| Crystal | Symmetry | Method | Work function [eV] |
|---|---|---|---|
| hexagonal LiBe3B4N (0001) surface | P-6m2 | r2SCAN meta-GGA | 1.31 |